We ran DFT (LDA) on β-magnesium dihydride (space group Pa3̄) (remark: doubtful: it includes the strain energy of another functional's geometry) and found that its energy relative to the Pbcn phase is 19.63 meV per atom.